## Zr3Sn3N8 (space group P-6)
PBE results
electron effective mass: 0.34 electron masses

## wurtzite cadmium sulfide (space group P63mc)
r2SCAN results
electron effective mass: 0.16 electron masses
experimental value: electron mass 0.21 m_e (average weighted mass)

## TiZrBa2O6 (space group Pmm2)
PBE results
electron effective mass: 0.73 electron masses

## cubic BaSnO3 (space group Pm-3m)
GLLB-SC results
electron effective mass: 0.23 electron masses
experimental value: BaSnO3 (Pm-3m): electron mass 0.4 m_e (film, 298 K, from thermopower versus carrier density, La-doped, thermopower modulation)

## Ga3InTe2Se2 (space group P3m1), -1% biaxial strain parallel to (0001)
PBE+D3(BJ) results
electron effective mass: 0.09 electron masses

## InAl2Y3N6 (space group P31m)
LAK results
electron effective mass: 0.27 electron masses

## InAl2Sb3 (space group P3m1)
LDA results
electron effective mass: 0.04 electron masses

## Zn3MgO4 (space group Pmm2), (001)-plane biaxial strain: +1.5%, cell clamped out of plane
BLYP+D3 results
electron effective mass: 0.21 electron masses

## AlSc6GaN8 (space group Pmm2)
PBE results
remark: doubtful
electron effective mass: 0.31 electron masses

## Hf2CaBaO6 (space group P4/mmm)
r2SCAN results
electron effective mass: 0.49 electron masses

## Y3O4Cl (space group P4/mmm)
PBE results
electron effective mass: 0.53 electron masses

## AlAgK2Cl6 (space group Fm-3m), +1.6% biaxial strain parallel to (001)
PBEsol results
electron effective mass: 0.31 electron masses